Calculated properties

GFN1-xTB (tight binding) run on W3Se5S, sheet, +0.5% biaxial strain in its plane finished: strain energy E_s = 0.572 meV/atom, average in-plane stress (tensile positive) = 0.600 N/m
PET-MAD-S 1.6 (machine-learned potential) run on F8SnTi, 2D sheet, under an in-plane biaxial strain of +2% finished: strain energy E_s = 8.594 meV/atom, average in-plane stress (tensile positive) = 2.039 N/m
MEAM (force field) run on Co3Pd (P-3m1, trigonal), -1.5% [0001] uniaxial strain finished: strain energy E_s = 2.447 meV/atom, uniaxial normal stress (compression negative) = -4.298 GPa
DFT-PBE run on ordered CoGe0.5Si0.5 (P2_1, monoclinic), +4.5% [100] uniaxial strain finished: strain energy E_s = 13.09 meV/atom, uniaxial normal stress (compression negative) = 7.479 GPa
PBE+D3(BJ) run on 2H-Se2W, +1% (0001) biaxial strain finished: strain energy E_s = 2.733 meV/atom, ⟨σ_∥⟩ (tension positive) = 2.243 GPa
optB88-vdW run on double perovskite Ba2MgO6W, -1.6% (001) biaxial strain finished: strain energy E_s = 5.357 meV/atom, ⟨σ_∥⟩ (tension positive) = -4.130 GPa
PW91 run on O6Si2Ti (C222, orthorhombic), +3% (001) biaxial strain finished: strain energy E_s = 9.658 meV/atom, ⟨σ_∥⟩ (tension positive) = 3.324 GPa
revTPSS run on InGaAs2 (P3m1), -1% biaxial strain in the (0001) plane finished: strain energy E_s = 2.202 meV/atom, ⟨σ_∥⟩ (tension positive) = -1.288 GPa
DFT-PBEsol run on Mn5O8 (C2/m, monoclinic), -1.2% [010] uniaxial strain (remark: doubtful: this method may have relaxed the cell to another structure than the given one) finished: strain energy E_s = 1.321 meV/atom, uniaxial normal stress (compression negative) = -3.325 GPa
rigid-ion Morse (force field) run on ordered Zr0.25Ti0.75O2 (Pm, monoclinic), +2% [100] uniaxial strain (remark: doubtful) finished: strain energy E_s = 0.716 meV/atom, uniaxial normal stress (compression negative) = 0.923 GPa
PET-OMat-S (machine-learned potential) run on alpha-N4Si3, -3% (0001) biaxial strain finished: strain energy E_s = 28.65 meV/atom, ⟨σ_∥⟩ (tension positive) = -14.60 GPa
PET-OMAD-S (machine-learned potential) run on Mo5N6W (P-3m1, trigonal), shear strain of +6.75% between the [0001] and [11-20] directions finished: strain energy E_s = 40.78 meV/atom, shearing stress = 19.82 GPa
PET-MAD-S 1.6 (machine-learned potential) run on C54-Si2Ti, -1.2% [010] uniaxial strain finished: strain energy E_s = 1.687 meV/atom, uniaxial normal stress (compression negative) = -3.319 GPa
GFN1-xTB (tight binding) run on SnSi2Ge3 (I-4m2), +1.2% shear strain between [100] and [001] finished: strain energy E_s = 0.393 meV/atom, shearing stress = 0.438 GPa
SevenNet-l3i5 (machine-learned potential) run on beta-Ta (P42/mnm), -3% uniaxial strain along [001], other dimensions held finished: strain energy E_s = 13.59 meV/atom, uniaxial normal stress (compression negative) = -8.018 GPa
PET-MAD-S 1.6 (machine-learned potential) run on HfTi2N3 (I4/mmm), +2.25% biaxial strain in the (001) plane, other dimensions held finished: strain energy E_s = 19.62 meV/atom, ⟨σ_∥⟩ (tension positive) = 12.68 GPa
GFN1-xTB (tight binding) run on ordered Ga0.2Al0.8As (R3m, rhombohedral), +3.6% (0001) biaxial strain finished: strain energy E_s = 20.68 meV/atom, ⟨σ_∥⟩ (tension positive) = 3.911 GPa
SevenNet-l3i5+D3(BJ) (machine-learned potential) run on Al2GaIn3Sb6 (Cm, monoclinic), +1.2% [100] uniaxial strain finished: strain energy E_s = 0.636 meV/atom, uniaxial normal stress (compression negative) = 0.536 GPa
SevenNet-0+D3(BJ) (machine-learned potential) run on Se2Sn, 2D sheet, under an in-plane biaxial strain of +1.2% finished: strain energy E_s = 2.163 meV/atom, average in-plane stress (tensile positive) = 0.665 N/m
SevenNet-l3i5 (machine-learned potential) run on Bi2FeO6Ru (R3, rhombohedral), -4.5% biaxial strain parallel to (0001), zero out-of-plane strain finished: strain energy E_s = 62.70 meV/atom, ⟨σ_∥⟩ (tension positive) = -22.71 GPa
DFT-PBE run on ordered Sn0.5Ge0.25Si0.25 (R3m, rhombohedral), +2.4% (0001) biaxial strain finished: strain energy E_s = 10.89 meV/atom, ⟨σ_∥⟩ (tension positive) = 2.425 GPa
PBE+D3(BJ) run on cinnabar-type HgSe (P3221), +1% biaxial strain in the (0001) plane, other dimensions held finished: strain energy E_s = 0.858 meV/atom, ⟨σ_∥⟩ (tension positive) = 0.545 GPa
DFT-PBE run on ordered Hf0.5Zr0.5O2 (P-4m2, tetragonal), +1.2% (001) biaxial strain finished: strain energy E_s = 5.267 meV/atom, ⟨σ_∥⟩ (tension positive) = 6.265 GPa
DFT-r2SCAN run on Bi3Eu (P4/mmm, tetragonal), -0.75% (001) biaxial strain (remark: doubtful: the k-mesh, or the interpolation on it, may be too coarse) finished: strain energy E_s = 0.284 meV/atom, ⟨σ_∥⟩ (tension positive) = -0.315 GPa
EAM (force field) run on CoFe2Ni (P4/mmm, tetragonal), +2% (001) biaxial strain finished: strain energy E_s = 2.459 meV/atom, ⟨σ_∥⟩ (tension positive) = 1.808 GPa
rev-vdW-DF2 run on FeNbTe4 (Pm, monoclinic), +3% (001) biaxial strain (remark: doubtful) finished: strain energy E_s = 12.64 meV/atom
optB88-vdW run on ordered Mg0.5Hg0.5I2 (P-4m2, tetragonal), +1.5% biaxial strain parallel to (001), zero out-of-plane strain finished: strain energy E_s = 2.141 meV/atom, ⟨σ_∥⟩ (tension positive) = 0.539 GPa
PET-OMAD-S (machine-learned potential) run on N2SiZn (R3m, rhombohedral), +1.5% (10-10) biaxial strain finished: strain energy E_s = 5.016 meV/atom, ⟨σ_∥⟩ (tension positive) = 4.979 GPa
PET-MAD-S 1.6 (machine-learned potential) run on Nb3TaO8 (C222), +2.25% shear strain between [100] and [001] finished: strain energy E_s = 4.016 meV/atom, shearing stress = 4.590 GPa
DFT (LDA) run on AgF6GeRb (P3m1, trigonal), +1.6% [0001] uniaxial strain (remark: doubtful: it relaxed to a cell whose proportions differ from the given one's by over 8%) finished: strain energy E_s = 0.295 meV/atom, uniaxial normal stress (compression negative) = 0.401 GPa
DFT-PBE run on ordered Mg0.5Zn0.5O (Cmmm, orthorhombic), +1.6% (001) biaxial strain finished: strain energy E_s = 2.838 meV/atom, ⟨σ_∥⟩ (tension positive) = 2.263 GPa
DFT-PBEsol run on Sb4Si3 (P6_3/m, hexagonal), -1.5% [1-100] uniaxial strain finished: strain energy E_s = 0.845 meV/atom, uniaxial normal stress (compression negative) = -0.559 GPa